| compound | symmetry | case | functional | result |
|---|---|---|---|---|
| TiVO2 (titanium vanadium oxide) | No. 57 | - | r²SCAN+U | modulus of rigidity (G) 113 GPa; Young's modulus (Y) 276 GPa |
| Tl2SrTe2 (thallium strontium telluride) | No. 166 | (0001) surface plane | r²SCAN+rVV10 | VBM depth below vacuum 3.79 eV |